crystal	symmetry	theory	atomic volume [Å³/atom]
Cd2Mg3STe4	R3m	AM05	32